Ba2MgTeS2 (space group Pnma) / r²SCAN / V/N 31 Å3/atom
MnFe₂(130) surface (space group #63) / r²SCAN / work function Φ 4.2 eV